DFT results

GeSi7 (Amm2), -1% biaxial strain in the (100) plane
functional: LDA
hole mass (harmonic mean over directions): 0.219 m_e
energy relative to the unstrained cell: 2.568 meV/atom
mean in-plane stress, positive in tension: -2.127 GPa